An O atom (neighbours Ga at 1.88 Å (which has 4 O), In at 2.12 Å (5 O), In at 2.20 Å (5 O), In at 2.51 Å (5 O); 2.2 Å from the defect) at an O vacancy holding one H (charge +1; as H on metal; the missing O was bonded to 2 In and 1 Ga; nearest metals Ga at 1.8 Å, In at 2.3 Å, In at 2.4 Å, Ga at 3.3 Å and Zn at 3.4 Å) in amorphous InGaZnO4 of low density (4.75 g/cm³) was studied in LAK on r2SCAN geometries (remark: such values missed their lab check; a learned potential made the glass), where its quadrupole coupling C_Q of ¹⁷O equals 2.53 MHz and its field-gradient asymmetry η equals 0.33.
Within r²SCAN, an O atom (bonded to 3 Ga; 3.35 Å from the defect) at an O vacancy holding two H (charge +2; as one H on metal and a hydroxyl; the missing O was bonded to 4 Ga; nearest metals Ga at 1.8 Å, Ga at 2.1 Å, Ga at 2.2 Å, Ga at 2.4 Å and Ga at 3.3 Å) in amorphous Ga2O3 (remark: such values missed their lab check; a learned potential made the glass) is found to have a quadrupole coupling C_Q of ¹⁷O of 6.49 MHz and a field-gradient asymmetry η of 0.24.
Within LAK on r2SCAN geometries, an O atom (bonded to 3 In and 1 Zn; 2.50 Å from the defect) at an O vacancy (charge +2; the missing O was bonded to 3 In; nearest metals In at 1.9 Å, In at 2.1 Å, In at 2.6 Å, Zn at 2.9 Å and Zn at 3.3 Å) in amorphous In-Zn-O with In:Zn = 1:1 (remark: such values missed their lab check; a learned potential made the glass; the sign means little, as η is near 1) is found to have a quadrupole coupling C_Q of ¹⁷O of 2.96 MHz.
An O atom (bonded to 3 In; 3.12 Å from the defect) at an O vacancy holding one H (charge +1; as H on metal; the missing O was bonded to 3 In; nearest metals In at 2.0 Å, In at 2.5 Å, Zn at 2.8 Å, In at 2.9 Å and In at 3.3 Å) in amorphous In-Ga-Zn oxide (In:Ga:Zn = 4:2:3) was studied in r²SCAN (remark: such values missed their lab check; a learned potential made the glass; the sign means little, as η is near 1), where its quadrupole coupling C_Q of ¹⁷O equals 3.29 MHz and its field-gradient asymmetry η equals 0.96.
An O atom (bonded to 2 Ga and 1 Zn; 2.86 Å from the defect) at an O vacancy holding two H (charge +2; as one H on metal and a hydroxyl; the missing O was bonded to 1 Ga and 3 Zn; nearest metals Ga at 1.7 Å, Zn at 2.0 Å, Zn at 2.1 Å, Zn at 2.4 Å and Ga at 3.3 Å) in non-crystalline In–Ga–Zn oxide with [In]:[Ga]:[Zn] = 1:3:6 was studied in LAK on r2SCAN geometries (remark: such values missed their lab check; a learned potential made the glass; includes a lasting rearrangement of the glass), where its quadrupole coupling C_Q of ¹⁷O equals 4.73 MHz.
An O atom (bonded to 1 Ga and 2 Zn; 3.78 Å from the defect) at interstitial H (charge -1; as a hydroxyl; nearest metals Zn at 2.5 Å, Zn at 2.5 Å, Zn at 2.5 Å, Ga at 3.2 Å and Ga at 3.2 Å) in non-crystalline In–Ga–Zn oxide with [In]:[Ga]:[Zn] = 1:2:1 was studied in LAK on r2SCAN geometries (remark: such values missed their lab check; a learned potential made the glass; metals trap two of the electrons, and in HSE06 such forms are almost never as stable as charge +1; includes a lasting rearrangement of the glass), where its quadrupole coupling C_Q of ¹⁷O equals 2.79 MHz.
An O atom (neighbours Zn at 1.96 Å (which has 4 O), Zn at 1.97 Å (4 O), In at 2.21 Å (6 O), Zn at 2.27 Å (5 O); 2.59 Å from the defect) at interstitial H (charge -1; as H on metal; nearest metals Ga at 1.6 Å, Zn at 2.1 Å, In at 3.1 Å, Zn at 3.2 Å and In at 3.3 Å) in non-crystalline In–Ga–Zn oxide with [In]:[Ga]:[Zn] = 3:1:2 was studied in HSE06 on r2SCAN geometries (remark: such values missed their lab check; a learned potential made the glass; usually not the lowest form at this charge; includes a lasting rearrangement of the glass), where its quadrupole coupling C_Q of ¹⁷O equals -2.82 MHz and its field-gradient asymmetry η equals 0.81.
An O atom (bonded to 1 In, 1 Ga and 1 Zn; 3.31 Å from the defect) at an O vacancy (charge +2; the missing O was bonded to 2 In and 2 Zn; nearest metals In at 2.2 Å, In at 2.3 Å, Zn at 2.4 Å, Zn at 2.8 Å and Zn at 3.0 Å) in amorphous In-Ga-Zn oxide (In:Ga:Zn = 3:1:1) was studied in LAK on r2SCAN geometries (remark: such values missed their lab check; a learned potential made the glass), where its quadrupole coupling C_Q of ¹⁷O equals 3.24 MHz.
Within HSE06 on r2SCAN geometries, an O atom (bonded to 1 In and 2 Ga; 3.51 Å from the defect) at an O vacancy (charge 0; the missing O was bonded to 3 In and 1 Ga; nearest metals Ga at 1.8 Å, In at 1.8 Å, In at 2.2 Å, In at 2.5 Å and Ga at 3.3 Å) in amorphous In-Ga oxide (In:Ga = 1:1) (remark: such values missed their lab check; a learned potential made the glass) is found to have a quadrupole coupling C_Q of ¹⁷O of 5.82 MHz.
An O atom (bonded to 1 In and 2 Ga; 3.90 Å from the defect) at interstitial H (charge -1; as a hydroxyl; nearest metals Ga at 2.4 Å, Ga at 2.5 Å, Ga at 2.5 Å, Ga at 2.7 Å and In at 3.3 Å) in amorphous In-Ga-Zn oxide (In:Ga:Zn = 1:3:2) was studied in r²SCAN (remark: such values missed their lab check; a learned potential made the glass; it may ionize in a larger cell; metals trap two of the electrons, and in HSE06 such forms are almost never as stable as charge +1), where its quadrupole coupling C_Q of ¹⁷O equals 4.27 MHz and its field-gradient asymmetry η equals 0.81.
An O atom (bonded to 2 Ga and 1 Zn at 1.79 to 1.98 Å) in non-crystalline In–Ga–Zn oxide with [In]:[Ga]:[Zn] = 2:1:2 (no defects, quench #3) was studied in r²SCAN (remark: such values missed their lab check; a learned potential made the glass), where its quadrupole coupling C_Q of ¹⁷O equals 2.75 MHz and its field-gradient asymmetry η equals 0.84.
An O atom (bonded to 4 In; 2.54 Å from the defect) at interstitial H (charge -1; as H on metal; nearest metals In at 1.9 Å, In at 1.9 Å, In at 2.8 Å, Zn at 3.0 Å and Zn at 3.2 Å) in non-crystalline In–Ga–Zn oxide with [In]:[Ga]:[Zn] = 5:1:6 was studied in LAK on r2SCAN geometries (remark: such values missed their lab check; a learned potential made the glass; usually not the lowest form at this charge), where its quadrupole coupling C_Q of ¹⁷O equals -2.43 MHz.
An O atom (bonded to 1 In, 1 Ga and 2 Zn at 1.85 to 2.47 Å) in non-crystalline In–Ga–Zn oxide with [In]:[Ga]:[Zn] = 5:1:3 (no defects, quench #2) was studied in HSE06 on r2SCAN geometries (remark: such values missed their lab check; a learned potential made the glass), where its quadrupole coupling C_Q of ¹⁷O equals -4.58 MHz.
An O atom (bonded to 3 In and 1 Zn at 2.01 to 2.16 Å) in non-crystalline In–Ga–Zn oxide with [In]:[Ga]:[Zn] = 10:1:1 (no defects, quench #1) was studied in r²SCAN (remark: such values missed their lab check; a learned potential made the glass), where its quadrupole coupling C_Q of ¹⁷O equals 3.09 MHz and its field-gradient asymmetry η equals 0.45.
Within HSE06 on r2SCAN geometries, an O atom (bonded to 1 In and 3 Zn; 3.78 Å from the defect) at an O vacancy holding one H (charge -1; as H on metal; the missing O was bonded to 1 In and 3 Zn; nearest metals Zn at 1.5 Å, Zn at 1.8 Å, In at 2.0 Å, Zn at 2.5 Å and Zn at 3.1 Å) in amorphous In-Zn oxide (In:Zn = 1:3) (remark: such values missed their lab check; a learned potential made the glass; it may ionize in a larger cell; metals trap two of the electrons, and in HSE06 such forms are almost never as stable as charge +1) is found to have a quadrupole coupling C_Q of ¹⁷O of 2.12 MHz.
Within LAK on r2SCAN geometries, an O atom (bonded to 1 In and 2 Ga; to 2 In and 2 Ga without the defect; 2.94 Å from the defect) at an O vacancy (charge +2; the missing O was bonded to 2 In and 1 Ga; nearest metals In at 2.5 Å, In at 2.6 Å, Ga at 2.9 Å, Ga at 3.1 Å and In at 3.5 Å) in amorphous In-Ga-O with In:Ga = 3:1 (remark: such values missed their lab check; a learned potential made the glass) is found to have a quadrupole coupling C_Q of ¹⁷O of 5.14 MHz.
An O atom (bonded to 2 In and 1 Zn; 3.55 Å from the defect) at an O vacancy holding two H (charge 0; as two H on metals; the missing O was bonded to 1 In, 1 Ga and 2 Zn; nearest metals Ga at 1.9 Å, Zn at 2.1 Å, Zn at 2.1 Å, In at 2.4 Å and Zn at 3.3 Å) in non-crystalline In–Ga–Zn oxide with [In]:[Ga]:[Zn] = 2:1:3 was studied in HSE06 on r2SCAN geometries (remark: such values missed their lab check; a learned potential made the glass; the sign means little, as η is near 1), where its quadrupole coupling C_Q of ¹⁷O equals 4.05 MHz.
An O atom (bonded to 3 In; 2.66 Å from the defect) at an O vacancy holding two H (charge 0; as two H on metals; the missing O was bonded to 4 In; nearest metals In at 2.2 Å, In at 2.2 Å, In at 2.2 Å, In at 2.3 Å and In at 3.7 Å) in non-crystalline In–Ga–Zn oxide with [In]:[Ga]:[Zn] = 4:1:1 was studied in r²SCAN (remark: such values missed their lab check; a learned potential made the glass; includes a lasting rearrangement of the glass), where its quadrupole coupling C_Q of ¹⁷O equals 4.72 MHz and its field-gradient asymmetry η equals 0.70.
An O atom (bonded to 4 In; 2.75 Å from the defect) at an O vacancy holding two H (charge 0; as two H on metals; the missing O was bonded to 4 In; nearest metals In at 2.1 Å, In at 2.4 Å, In at 2.7 Å, In at 2.8 Å and In at 3.5 Å) in amorphous In2O3 was studied in r²SCAN (remark: such values missed their lab check; a learned potential made the glass; includes a lasting rearrangement of the glass), where its quadrupole coupling C_Q of ¹⁷O equals 3.82 MHz and its field-gradient asymmetry η equals 0.60.